Computed values

HSE06 run on cubic yttrium oxide [Ia-3], Ca_{Y}–Ca_{Y}, charge -1, spin 1/2, on the Y site with 6 O at a mean 2.28 Å and the Y site with 6 O at a mean 2.28 Å, about C1 symmetry, nucleus: Ca with 6 O at 2.24 to 2.63 Å, part of the defect, 2.63 Å from the atom with the most spin (remark: this charge is never the stable one) finished: ⁴³Ca quadrupolar coupling constant CQ = -2.30 MHz, η = 0.70, Voronoi spin population of the atom = 0.003 electrons, s-orbital spin population in the atom's PAW sphere = -0.002 electrons, p-projected spin magnetization within the atom's PAW sphere = 0.001 electrons
PBEsol on HSE06 geometries run on corundum (alumina), La_{Al}–Ca_{Al}, charge 0, spin 1/2, about C1 symmetry, nucleus: Ca with 6 O at 2.03 to 2.47 Å, part of the defect, 2.47 Å from the atom with the most spin finished: ⁴³Ca quadrupolar coupling constant CQ = -5.96 MHz, Voronoi spin population of the atom = -0.002 electrons